At the HSEsol level, $\mathrm{La_{i}}$ (q = 0) in tetragonal La$_4$Pt (I4/m) (25-atom supercell) shows a density of states within about 0.4 eV of the Fermi level of 0.924 states/eV per atom.
At the HISS level, orthorhombic HfTaW$_2$Si$_2$ (Fmm2) shows a theoretical band gap of 0.00 eV.